Calculated properties

PET-OMAD-S (machine-learned potential) gives KLi6AsO6 (R-3m) (remark: without LO-TO splitting) a maximum zone-center phonon frequency (no LO-TO splitting) of 627 1/cm.